{"formula": "BiSbSeTe2", "sg": "P2/m", "xc": "PET-OMat-S+D3(BJ) (machine-learned potential)", "softest optical mode frequency at q = 0 (negative if unstable) [1/cm]": 43.78}
{"formula": "ordered In0.25Ga0.25Al0.5N (100)", "sg": "I-4, No. 82", "case": "4.6 Å film", "xc": "DFT-PBEsol", "electron affinity (EA) [eV]": 3.54}
{"formula": "AlTaB4", "sg": "Pmmm, No. 47", "case": "Pb_{Al} defect, 1 in 4", "xc": "DFT-PBEsol", "remark": "doubtful: it includes the strain energy of another functional's geometry", "energy of substitution [eV]": 5.69}
{"formula": "ordered Mg0.75Zn0.25O", "sg": "Pm-3m, No. 221", "case": "V_{O}^× defect (next to 6 Mg), 32-atom cell, from the pure elements", "xc": "MACE-MPA-0 (machine-learned potential)", "defect formation enthalpy ΔH_f [eV]": 7.46}
{"formula": "diamond-cubic germanium", "xc": "DFT-PBE", "longitudinal wave velocity of the polycrystalline aggregate [km/s]": 4.806, "polycrystalline shear wave velocity [km/s]": 2.929, "θ_D from the mean sound velocity [K]": 334.4, "expt.": "longitudinal speed of sound 5.41 km/s, transverse speed of sound 3.1 km/s (293 K), Debye temperature 366 K"}
{"formula": "ordered Sn0.25Si0.25Ge0.5", "sg": "P3m1, No. 156", "case": "Bi_{Sn} defect, 1 in 9", "xc": "PET-OMAD-S (machine-learned potential)", "energy of substitution [eV]": 0.77}
{"formula": "InNbTiC (11-20)", "sg": "P-6m2, No. 187", "case": "7.9 Å film", "xc": "DFT-r2SCAN", "E_vac − E_F [eV]": 3.60}
{"formula": "NiAs-type nickel monotelluride", "case": "Cu_{Ni} defect, under +0.5% of biaxial strain in the (0001) plane, 1 in 16", "xc": "rev-vdW-DF2", "D(E) averaged from about 0.4 eV below to about 0.4 eV above E_F [states/eV per atom]": 0.606}
{"formula": "MgZnO2", "sg": "P3m1", "case": "(11-20) surface, 6.6 Å film", "xc": "DFT-r2SCAN", "electron affinity (EA) [eV]": 3.16}
{"formula": "beta-ruthenium tetraphosphide (010)", "sg": "P-1, No. 2", "case": "13.2 Å film", "xc": "DFT-PBE", "remark": "doubtful: the gap is so narrow that the bands may be crossed or inverted", "calculated bandgap energy [eV]": 0.14, "expt.": "bulk RuP4 (h, triclinic, P-1): band gap 0.64 eV (powder, 400 to 550 K, thermal gap, twice the resistivity activation energy, resistivity vs temperature)"}
{"formula": "AlBNP (010)", "sg": "Cm, No. 8", "case": "6.1 Å film", "xc": "DFT (LDA)", "E_vac − E_VBM [eV]": 5.07}
{"formula": "MgZnSiGeO6", "sg": "R3", "xc": "AM05", "calculated bandgap energy [eV]": 3.40}
{"formula": "Ag3Li", "sg": "I4/mmm, No. 139", "xc": "MACE-MPA-0 (machine-learned potential)", "E_f [eV/atom]": -0.15}
{"formula": "TaW2N3", "sg": "P-6m2", "case": "neutral N vacancy (next to 6 W), 24-atom cell, from the pure elements", "xc": "DFT-r2SCAN", "defect formation enthalpy ΔH_f [eV]": -0.47}
{"formula": "ordered WSi1.5Ge0.5", "sg": "Amm2, No. 38", "case": "Si_{W}^× defect (next to 2 Ge and 8 Si), 36-atom cell", "xc": "DFT-r2SCAN", "D(E) averaged from about 0.4 eV below to about 0.4 eV above E_F [states/eV per atom]": 0.218}
{"formula": "MgCuAl2", "sg": "Cmcm", "case": "(001) surface, 7.0 Å film", "xc": "DFT-PBEsol", "E_vac − E_F [eV]": 3.98}
{"formula": "B4 magnesium monosulfide (10-10)", "case": "7.0 Å film", "xc": "HSE06@PBE", "E_vac − E_VBM [eV]": 7.17}
{"formula": "GaThSi", "sg": "I-4m2, No. 119", "case": "V_{Th}^× defect (next to 4 Ga and 8 Si), 30-atom cell", "xc": "DFT-r2SCAN", "D(E) averaged from about 0.4 eV below to about 0.4 eV above E_F [states/eV per atom]": 0.556}
{"formula": "alpha-AgF2", "sg": "Pbca", "case": "sheet, 1 layer", "xc": "PBEsol+D3(BJ)", "E_vac − E_F [eV]": 7.03}
{"formula": "ScAlN2", "sg": "P3m1", "case": "(11-20) surface, 10.0 Å film", "xc": "DFT-PBE", "E_vac − E_VBM [eV]": 4.25}
{"formula": "Ga2AlP2As", "sg": "Cm", "case": "(010) surface, 7.8 Å film", "xc": "PBE0@PBE", "electron affinity (EA) [eV]": 3.59}
{"formula": "PtSnV2S4Se4", "case": "freestanding sheet", "xc": "DFT-PBE", "E_f [eV/atom]": -0.47}
{"formula": "Mo4S3Se4Te", "sg": "P3m1", "case": "neutral Mo-on-S antisite (site 1 of 3), 36-atom cell", "xc": "rev-vdW-DF2", "net magnetic moment of the simulation cell (spin only) [μ_B]": 1.988, "maximum local spin moment [μ_B]": 1.315}
{"formula": "AlGa5N6", "sg": "R3, No. 146", "case": "P_{N} defect (site 2 of 4), 1 in 24", "xc": "SevenNet-l3i5 (machine-learned potential)", "energy of substitution [eV]": 2.76}